DFT results

SrCu3 in R-3m, (11-20) surface, 4.2 Å film / rev-vdW-DF2 / work function Φ 3.77 eV
SrCuP in P-6m2 / DFT (r2SCAN) / lattice parameter a 4.073 Å / lattice parameter c 4.336 Å
Ga5 Mn2, film with its surfaces parallel to the (100) planes, about 9 Å thick, with In for the outermost Ga / DFT (r2SCAN) (remark: doubtful) / work function Φ 4.05 eV
Cl6 I1 Se6 W1 in P$\bar{1}$, neutral Cl on the Se site (site 3 of 3), 28-atom cell / rMS-RPBEl / average DOS within approximately ±0.4 eV of the Fermi level 0.551 states/eV per atom
Hg4 Se2 Te3 Zn1 in R3m, (11$\bar{2}$0) surface plane, 8.9 Å film / DFT (r2SCAN) / conduction band minimum below the vacuum level 4.27 eV
In4 Mn1 Rh5 in P4/mmm / DFT (PBEsol) (remark: without LO-TO splitting) / highest-frequency Γ mode without LO–TO splitting 248 cm-1
1T-PtS2 in P-3m1, Zn substituting for Pt, 1 in 9 / vdW-DF-cx (remark: doubtful) / M$_{tot}$ per cell 0.000 Bohr magnetons
γ-TiAl in P4/mmm, Fe substituting for Al, 1 in 16 / DFT-LDA / average DOS within approximately ±0.4 eV of the Fermi level 0.902 states/eV per atom
kotulskite (PdTe) in P63/mmc, (10-10) surface, 3.6 Å film / DFT (r2SCAN) / ⟨d$_{NN}$⟩ 2.709 Å / geometric slab thickness excluding atomic radii 1.901 Å / shortest nearest-neighbor distance 2.709 Å
spinel Mg$_{2}$VO$_{4}$, Ta at the Mg position, 1 in 8 / DFT (r2SCAN) / average DOS within approximately ±0.4 eV of the Fermi level 0.208 states/eV per atom / spin polarization near E$_{F}$ 100 % / M$_{tot}$ per cell 7 Bohr magnetons / maximum atom-resolved spin moment 1.520 Bohr magnetons
Mg1 O6 Ta1 V1 in Cm / DFT (PBEsol) / ⟨ε$_{∞}$⟩ 4.888 / polarization-averaged long-wavelength refractive index 2.211
Pb1 Se2 in I4/mcm, N at the Se position, 1 in 16 / vdW-DF2 / substitution energy E$_{sub}$ 2.95 eV
V4Pd5 in I4/mmm, (001) surface, 7.4 Å film / r2SCAN+SOC (remark: doubtful: it includes the strain energy of another functional's geometry) / surface energy 1.97 J/m^2
Nb1 Rb1 S3 in Cmc2$_{1}$, (010) surface plane, 18.2 Å film / DFT (PBEsol) / ⟨d$_{NN}$⟩ 2.532 Å / geometric slab thickness excluding atomic radii 16.30 Å / shortest nearest-neighbor distance 2.242 Å
Ba2 In4 Ir1 Pd1 in Amm2 / rev-vdW-DF2 / average DOS within approximately ±0.2 eV of the Fermi level 0.474 states/eV per atom
Co5Ni3B4 in Amm2 / DFT (PBEsol) / average DOS within approximately ±0.4 eV of the Fermi level 0.966 states/eV per atom / spin polarization near E$_{F}$ -35.23 % / maximum atom-resolved spin moment 0.912 Bohr magnetons
Nb7 Ti1 in I4/mmm, (100) surface plane, 11.5 Å film / hybrid DFT (HSE06) (remark: doubtful: it includes the strain energy of another functional's geometry) / surface energy 2.21 J/m^2
As1 Bi2 Hf4 P1 in P$\bar{3}$m1, neutral native Hf interstitial, 32-atom cell, from the pure elements / DFT (PBEsol) / formation energy E$_{f}$ 4.05 eV
LaLuO3 in P63/mmc / DFT (r2SCAN) / volume per atom 16.2 A^3/atom
C1 Hf3 N6 Zr4 in P1 / hybrid DFT (HSE06) / average DOS within approximately ±0.4 eV of the Fermi level 0.252 states/eV per atom
As3 Br1 Hg2 in C2/c / TASK / calculated minimum vertical band gap 1.833 eV
Co2 Hf3 Ni4 Si6 in C2/m, Zn at the Ni position (site 1 of 2), 1 in 12 / DFT (PBEsol) / average DOS within approximately ±0.4 eV of the Fermi level 0.600 states/eV per atom / spin polarization near E$_{F}$ -3.14 % / M$_{tot}$ per cell 2.441 Bohr magnetons / maximum atom-resolved spin moment 0.393 Bohr magnetons
In2 Mg6 N1 in Fm$\bar{3}$m, (111) surface plane, 10.2 Å film / hybrid DFT (HSE06) / calculated band gap E$_{g}$ 0.00 eV
Ga3 In2 Ni1 Y3 in P$\bar{6}$2m, (10$\bar{1}$0) surface plane, 18.4 Å film / DFT (PBEsol) / surface energy 1.04 J/m^2